compound	symmetry	system	functional	remark	result	expt.
Cu3Sn	P63/mmc	+0.75% shear strain between [1-100] and [11-20]	PBEsol	without LO-TO splitting	top optical phonon 229 cm-1	-
InBPSb	P21/m, monoclinic	-	PET-OMat-S (machine-learned potential)	-	energy of formation 0.2 eV/atom	-
bismuth selenobromide	P63mc, hexagonal	+0.75% equibiaxial strain in (0001)	r2SCAN+D3(BJ)	-	lowest optical phonon at the zone centre (negative if imaginary) 18.20 cm⁻¹	-
ScInAlN3	P3m1, trigonal	+2% equibiaxial strain in (0001)	HSE06	-	calculated smallest direct gap 3.445 eV; energy relative to the unstrained cell 13.11 meV/atom; mean in-plane stress, positive in tension 9.798 GPa	-
MgScRuCu	F-43m, cubic	-	r2SCAN	-	density 6.186 g/cm³; mean distance to the nearest neighbour 2.732 Å; lattice constant a 6.309 Å; mean distance from the Ru site to its 8 nearest neighbours 2.732 Å	-
ordered LuTe0.5S0.5	R3m, rhombohedral	-	PET-MAD-S 1.6 (machine-learned potential)	-	energy of formation -1.7 eV/atom	-
ScAgTe2	R3m, rhombohedral	-	LDA	-	calculated band gap 0.2 eV	-
cadmium silicon phosphide chalcopyrite	-	-	r2SCAN	-	lattice constant a 5.694 Å; lattice constant c 10.48 Å; density 3.957 g/cm³; mean distance to the nearest neighbour 2.334 Å; mean distance from Cd to its 4 nearest neighbours 2.567 Å	a = 5.678, c = 10.423 Å (tetragonal), density = 4 g/cm³ (chalcopyrite)